MS-B86bl predicts that CoIn8 [No. 189] (+1.5% biaxial strain in the (0001) plane) has a density of states within about 0.2 eV of the Fermi level of 0.436 states/eV per atom.